Calculated properties

BN (space group F-43m), recoiling B atom, bonded to 4 N, 184-atom cell at 0 K, kicked about 3° off [100], 53° from pointing at a bonded neighbour, on a line that passes 0.2 Å from the B atom 3.6 Å ahead, one trajectory after a recoil of 35.7 eV | HSE06 on r²SCAN geometries (remark: not checked against measurements) | E_stored (relaxed defect configuration): 15.81 eV